Calculated properties

Formula; Symmetry; Theory; Result
LiPbPuO₅; #15; r2SCAN+U; "Pb 6s orbital occupancy per atom 1.8; centre of gravity of the occupied Pb 6s states with respect to the top of the valence band -5.01 eV; Pb 6p orbital occupancy per atom 0.8; centre of gravity of the occupied Pb 6p states with respect to the top of the valence band -2.78 eV; Pu 6d orbital occupancy per atom 1.7; centre of gravity of the occupied Pu 6d states with respect to the top of the valence band -3.54 eV"
MgNbZnIn; #47; r2SCAN meta-GGA; "In 5p orbital occupancy per atom 2.8; occupied In 5p band center relative to the Fermi level -3.24 eV"